DFT results

crystal & symmetry & method & remark & energy of formation [eV per atom] \\
\hline
C22H12S4 & P-1 & r2SCAN+rVV10 & doubtful: the cell isn't fully relaxed & 0.0 \\